When the reaction acac* + CH3OH* → Hacac* + CH3O* on Ir(111) (Hacac: acetylacetone (enol), acac: acetylacetonate) is calculated with rev-vdW-DF2, the O–H distance in the transition state, breaking bond is 1.30 angstrom, the O–H distance in the transition state, forming bond is 1.16 angstrom, the absolute value of the transition-state imaginary frequency, frozen slab is 517 cm⁻¹, the Q_ads^TS (Bader, net) is -0.69 e and the ZPVE correction to the forward barrier height is -0.10 eV.